First-principles data

Crystal; Symmetry; Case; Functional; Remark; me* [m0]
ZrPtS4; P2/m; +2% biaxial strain in (100), no Poisson relaxation; r2SCAN+D3(BJ); -; 0.47
trimethylamine borane (C3H12BN); R3m; -; HSE06+D3(BJ); doubtful; 0.86
X2 phase yttrium orthosilicate; -; +2% equibiaxial strain in (001); DFT-r2SCAN; -; 0.57
Mg2CdSe2Te; Cmc21; -; LMBJ; -; 0.24
C4H10N4S2; P-1; P = 4 GPa; r2SCAN+rVV10; doubtful; 1.92
Rb3NbO4; I-42m; +4.5% equibiaxial strain in (100); SCAN; -; 0.60
ordered Cd0.75Mg0.25S0.5Te0.5; Pmm2; +1.6% biaxial strain in (100), no Poisson relaxation; BLYP+D3; -; 0.11
Si2H7NS; Cc; -; r2SCAN+rVV10; -; 0.67
LiHg2AlSe4; I-4; -; DFT-r2SCAN; -; 0.16
C20H18; C2; +2.4% equibiaxial strain in (001); r2SCAN+rVV10; -; 3.55
MnPbTeO6; P312; -; DFT-r2SCAN; not the ground state; 0.87
AgAlGeS4; I-4; -; DFT-HSE06; doubtful; 0.84
C10H8Cl2CuI2N2; P-1; +0.5% [100] uniaxial strain; HSE06+D3(BJ); doubtful; 2.83
Bi2Sb2STe5; R3m; +2% uniaxial strain along [11-20], other dimensions held; rev-vdW-DF2; doubtful: the gap is so narrow that the bands may be inverted; 0.17
In2Al4P5Sb; P3m1; -; DFT-PBEsol; doubtful: the gap is so narrow that the bands may be inverted; 0.36
Ga7P6Sb; Cm; -; DFT-PBEsol; -; 0.28
C4H3N3; Pc; +1.5% [001] uniaxial strain; r2SCAN+D3(BJ)-ATM; doubtful; 3.54
YMgAsO; P4/nmm; -; DFT-r2SCAN; -; 1.04
CsTiSe2; C2/c; -3% biaxial strain in (100), no Poisson relaxation; DFT-HSE06; -; 1.76
InBNP; C2/m; -; rev-vdW-DF2; -; 0.45
lithium niobate-type magnesium titanate; -; +2% equibiaxial strain in (0001); DFT-r2SCAN; doubtful; 2.00
cesium hydride (CsH); Pm-3m; +3% equibiaxial strain in (111); DFT-r2SCAN; -; 0.42
Pb5ZnSe6; C2/m; +3% uniaxial strain along [001], other dimensions held; vdW-DF2; doubtful; 0.20
thiourea (CH4N2S); Pnma; +2.4% uniaxial strain along [001], other dimensions held; HSE06+D3; -; 1.31